Computed values

## Ag2GeS2Te (space group No. 44), (010) slab, 5.9 Å slab
vdW-DF2 results
valence band maximum below the vacuum level: 5.36 eV